gaseous Zn(nBu) (name: butylzinc) was studied in binary-encounter-Bethe (BEB) theory on G0W0 levels//ωB97X-D3(BJ) (remark: not checked against measurements), where its electron-impact ionization rate constant (Maxwellian EEDF, T_e = 2 eV) equals 7.9e-16 m³/s, its electron-impact ionization rate constant (Maxwellian EEDF, T_e = 3 eV) equals 4.6e-15 m³/s, its electron-impact ionization rate constant (Maxwellian EEDF, T_e = 5 eV) equals 2.4e-14 m³/s and its electron-impact ionization rate constant (Maxwellian EEDF, T_e = 10 eV) equals 1.1e-13 m³/s. Within RPBE//rev-vdW-DF2, HfH(NH2)* dissociation into HfH* and NH2* on the Hf/N-terminated HfN(100) surface is found to have an intrinsic activation energy of the surface step, from the adsorbed reactant of 1.36 eV. An O atom (neighbours Zn at 2.05 Å (which has 4 O), In at 2.08 Å (4 O), In at 2.10 Å (6 O), In at 2.17 Å (5 O); 2.25 Å from the defect) at an O vacancy (charge +2; the missing O was bonded to 1 In and 3 Zn; nearest metals Zn at 1.9 Å, Zn at 2.4 Å, Zn at 2.4 Å, In at 2.6 Å and Zn at 3.1 Å) in a-In–Ga–Zn–O with cation ratio In:Ga:Zn = 2:1:2 was studied in HSE06 on r2SCAN geometries (remark: such values missed their lab check; a learned potential made the glass), where its C_Q (e²qQ/h) of ¹⁷O equals 2.28 MHz and its quadrupolar asymmetry equals 0.84. Within HSE06 on r2SCAN geometries, a Zn atom (bonded to 5 O at 1.97 to 2.27 Å) in a-In–Ga–Zn–O with cation ratio In:Ga:Zn = 5:1:3 (quenched sample no. 6, free of defects) (remark: such values missed their lab check; a learned potential made the glass; the sign means little, as η is near 1) is found to have a ⁶⁷Zn quadrupole coupling constant (C_Q) of 18.5 MHz. Within HSE, interstitial Co in HfO2 [P42/nmc] (remark: a lower state may be missing; less sure for a partly filled d or f shell; a charge may not be stable; an unsure finite-size correction; the host's gap may be too narrow; this method missed its lab check) is found to have a (+7/+6) level relative to the valence band maximum of 0.10 eV and a (+7/+6) level's depth below the conduction band minimum of 6.24 eV. A surface Mo atom (bonded to 10 Mo, and to C and Si of the adsorbate; 0.2 Å above the adsorbate-free surface's top heavy atom; one of 2 alike) beside reacted SiMe3F (split into C2H6FSi (on Mo) and CH3 (on Mo)) on adsorbate-free Mo (110) facet (adsorbed at an areal density of 0.89/nm²) was studied in r2SCAN ΔSCF on r2SCAN+rVV10 geometries (remark: its lab check passed, but had no case like this; other products may be lower), where its E_B(Mo 3d5/2) (E_F = 0, calibrated to one experimental line) equals 227.81 eV, its Mo 3d5/2 binding energy shift relative to the substrate peak equals -0.08 eV, its initial-state contribution to the Mo 3d5/2 core-level shift relative to the substrate peak equals -0.04 eV and its final-state (screening) contribution to the Mo 3d5/2 binding energy shift from the substrate line equals -0.04 eV. the gas-phase reaction CHCCHCCO → CHCCCCO + H was studied in a collision-limit estimate on CCSD(T)//PBE0-D3(BJ) with Lindemann falloff (remark: not checked against measurements), where its log10 of the upper-bound rate coefficient in s⁻¹ (300 °C, 100 Pa N2 buffer gas) equals -15.5. Within RPBE//rev-vdW-DF2, CH3O adsorbed on Ir(111) precovered with 9.7 O per nm² (1.03 nm² cell) (remark: the same calculation in rev-vdW-DF2 missed its lab check on clean surfaces; the layer rearranges into a higher form than its reference, and a lower one may exist; the search may have missed a lower arrangement of the layer) is found to have a formation energy w.r.t. CH4(g) + H2O(g) + H2(g) of 2.45 eV and a change in adsorption energy relative to the clean surface (positive = weaker binding) of 0.46 eV. Within r²SCAN, a Zn atom (bonded to 4 O; 3.24 Å from the defect) at an O vacancy (charge +2; the missing O was bonded to 2 Ga and 1 Zn; nearest metals Zn at 2.3 Å, Ga at 2.9 Å, Ga at 2.9 Å, Zn at 3.0 Å and Zn at 3.2 Å) in amorphous oxide of Ga and Zn in the atomic ratio 1:5 (remark: not checked against measurements; a learned potential made the glass; includes a lasting rearrangement of the glass; without the cell's charged background, about 0.2 eV higher per unit of positive charge; with the core hole its sign may differ) is found to have an initial-state Zn 1s core-level shift (CLS) from the mean Zn binding energy in the defect-free film of 0.52 eV and an initial-state ΔBE(Zn 1s) vs. the same atom without the defect of 0.39 eV. A defect pair of gallium-site zinc and phosphorus-site oxygen in GaP (charge -1, spin 1/2, about Cs symmetry, nucleus: Ga with 3 P at 2.38 to 2.39 Å, with the most spin) was studied in HSE (remark: this charge is never the stable one), where its net unpaired spin inside the atomic Voronoi polyhedron equals 0.386 electrons, its local s-channel spin population (PAW-sphere projection) equals 0.139 electrons, its N_p↑ − N_p↓ in the atom's PAW sphere equals 0.184 electrons and its d-projected spin magnetization within the atom's PAW sphere equals -0.003 electrons. An H atom (neighbours Ga at 1.76 Å (which has 4 O), In at 1.84 Å (5 O); nearest O at 2.30 and 2.33 Å) at an O vacancy with one H 3.4 Å away (charge 0; as H on metal; the missing O was bonded to 2 In and 2 Ga; the metals nearest to the vacant site are Ga at 1.9 Å, In at 2.0 Å, Zn at 2.2 Å, Ga at 2.9 Å and Zn at 3.7 Å) in a-In–Ga–Zn–O with cation ratio In:Ga:Zn = 3:2:1 was studied in LAK on r2SCAN geometries (remark: a learned potential made the glass; this form is never the stable one in HSE06), where its l = 0 component of the spin population in the atom's PAW augmentation sphere equals 0.006 electrons. Within r²SCAN, a defect pair of a substitutional phosphorus impurity and a substitutional boron impurity in Ge (at the measured lattice, charge 0, C3v symmetry, local vibrational mode: the 4th highest of 4) is found to have a harmonic vibrational frequency of 307 cm-1 and a harmonic LVM frequency for ¹⁰B instead of ¹¹B at the defect B site of 307 cm-1. Vacancy-assisted zinc migration in Ti2AlC [P63/mmc] (substitutional on the Al site, paired with V_Al) was studied in r²SCAN, where its Bader charge on Zn in the most stable configuration equals -1.07 e, its magnetic moment of the zinc atom in the minimum-energy configuration equals 0 μ_B, its relaxation volume Ω_rel of the lowest-energy state equals -0.4 Å³, its shortest Zn–Ti interatomic distance in the most stable configuration equals 2.85 Å and its shortest Zn–Al interatomic distance in the most stable configuration equals 2.97 Å. ZnO [P63mc] (B4 structure, tensile axis ∥ [2-1-13], uniaxial stress state) was studied in RPBE (remark: the same calculation in r2SCAN missed its lab check), where its ideal tensile strength (first maximum of the true stress) equals 17.8 GPa. One Kr atom in amorphous Ta2O5 (at one cell's bottleneck, in a ring of 6 Ta and 6 O atoms, centred 1.97 Å from the nearest atom of the undisturbed glass, closest contact Kr to O 2.75 Å, at the transition state) was studied in r2SCAN+rVV10 (remark: a learned potential made the glass; bonds of the glass change), where its net Bader charge of the krypton atom equals 0.01 e, its maximum atomic displacement of the glass equals 0.82 Å and its glass strain energy equals 1.04 eV. Within r2SCAN ΔSCF on r2SCAN+rVV10 geometries, a surface Ti atom (bonded to 5 N, and to C of the adsorbate; 0.1 Å above the adsorbate-free surface's top heavy atom) beside the adsorbed product of the step AlEt3 → AlEt2* + Et* on clean TiN(100) slab (adsorbed at an areal density of 0.86/nm²) (remark: its lab check passed, but had no case like this; its calibration, in a metal, may not carry over; the product may have lower forms) is found to have an E_B(Ti 2p3/2) (E_F = 0, calibrated to one experimental line) of 455.08 eV. Within G0W0@ωB97X-D3(BJ)//ωB97X-D3(BJ), gaseous AuMe2 (name: dimethylgold) (remark: not checked against measurements) is found to have a negative of the energy of occupied level 7 relative to vacuum, counted from the highest, degenerate levels grouped of 12.2 eV, a negative of the energy of occupied level 8 relative to vacuum, counted from the highest, degenerate levels grouped of 13.2 eV, a negative of the energy of occupied level 9 relative to vacuum, counted from the highest, degenerate levels grouped of 14.3 eV, a negative of the energy of occupied level 10 relative to vacuum, counted from the highest, degenerate levels grouped of 14.6 eV, a negative of the energy of occupied level 11 relative to vacuum, counted from the highest, degenerate levels grouped of 21.9 eV and a negative of the energy of occupied level 12 relative to vacuum, counted from the highest, degenerate levels grouped of 22.4 eV. P on Si's site next to a vacancy of Si in HfSiO4 [I41/amd] (charge 0, spin 1/2, about C1 symmetry, nucleus: Hf with 8 O at 1.94 to 2.39 Å, 4.29 Å from the atom with the most spin) was studied in r2SCAN on HSE06 geometries (remark: the isotropic part lacks core polarization), where its ¹⁷⁷Hf Fermi contact hyperfine interaction equals 7.43 MHz and its dipolar ¹⁷⁷Hf hyperfine coupling constant T (A∥ = a_iso + 2T) equals 0.75 MHz. Within RPBE//rev-vdW-DF2, the Langmuir–Hinshelwood step NiCl2* + H* → NiCl* + HCl* on H-precovered (7.8 H per nm²), Si-terminated NiSi2(111) (supercell area of 1.15 nm²) (remark: the layer rearranges into a higher form than its reference, and a lower one may exist; it may split as it lands) is found to have an activation barrier from reactants adsorbed at infinite separation of 1.04 eV. Within HSE06 on r2SCAN geometries, an In atom (bonded to 5 O and 1 H; to 5 O without the defect; 2.08 Å from the defect) at interstitial H (charge -1; as H on metal; nearest metals In at 1.8 Å, In at 2.1 Å, In at 2.4 Å, Zn at 3.0 Å and Zn at 3.1 Å) in amorphous In-Zn oxide (In:Zn = 2:1) (remark: such values missed their lab check, which had only other elements; a learned potential made the glass; usually not the lowest form at this charge) is found to have a ¹¹⁵In quadrupolar coupling constant C_Q of 388 MHz. Within r2SCAN+rVV10, a surface Pt atom (bonded to H and 9 Pt; level with the adsorbate-free surface's top heavy atom; one of 2 alike) beside reacted SiHMe3 (split into C3H9Si (on Pt) and H (on Pt)) on adsorbate-free Pt (111) facet (adsorbed at an areal density of 0.94/nm²) (remark: other products may be lower) is found to have a length of the Pt–H bond of 1.82 Å, a min. Pt-Pt bond distance of 2.74 Å and a longest Pt–Pt bond length of 2.90 Å. Within r2SCAN with a full core hole, an O atom (neighbours Zn at 1.96 Å (which has 4 O), Zn at 1.99 Å (4 O), In at 2.20 Å (5 O), In at 2.26 Å (6 O)) in amorphous In-Zn oxide (In:Zn = 1:2) (defect-free, quenched sample 2, 1 eV broadening, energy scale calibrated to ZnO's measured peak) (remark: such values missed their lab check; a learned potential made the glass) is found to have an O K-edge absorption onset at a cross section of 0.25 Mb of 531.68 eV, an O K-edge XAS intensity-weighted average energy (IWAE, 528–548 eV) of 538.26 eV, an O K-edge XANES peak energy (peak 1 of 3) of 533.4 eV, an O K-edge absorption peak energy (2nd of 3 peaks) of 540.7 eV and an energy of the 3rd of 3 absorption maxima at the oxygen K edge of 543.7 eV. Within PBEsol ΔSCF on r2SCAN geometries, the nickel interstitial in 4H-SiC (4H polytype, charge 0, atom: C with 4 Si at 1.82 to 1.97 Å and 1 Ni at 1.98 Å, 2.0 Å from the defect) (remark: such values missed their lab check) is found to have a ΔE_B(C 1s) relative to the same site in the perfect lattice of 0.25 eV and a C 1s core-level binding energy shift relative to the average over C sites in the perfect crystal of 0.28 eV. Within r2SCAN ΔSCF on HSE06+D3(BJ) geometries, a Hf atom (bonded to 6 O at 1.93 to 2.41 Å; 2.5 Å from the defect's centre; 6.1 Å into the amorphous HfO2 from the interface) at an O vacancy (charge +2; 4.2 Å into the amorphous HfO2 from the interface) in a stack of amorphous HfO2/monolayer WS2 stack (remark: atoms' shifts narrowly missed their lab check; one small model of the interface; the frozen core made Hf's shifts 21% too large in test molecules) is found to have a change in the same atom's Hf 4f binding energy on introducing the defect of 0.73 eV.